Simulation summary

compound  space group  case  functional  remark  work function φ [eV]
ScTe3  -  neutral Te vacancy (6-fold site) in a sheet, 32-atom cell  r2SCAN+SOC  doubtful  4.85
SrPdZnSn2  P4/nmm  (100) surface, 6.8 Å film  PBEsol  -  3.91
tetragonal La2AsTe  P4/mmm, #123  (110)-oriented surface, 15.6 Å thick  HSE06  -  2.80
monoclinic Sc8AgGa2  C2/m, #12  (110)-oriented surface, 8.9 Å thick  r²SCAN  -  3.18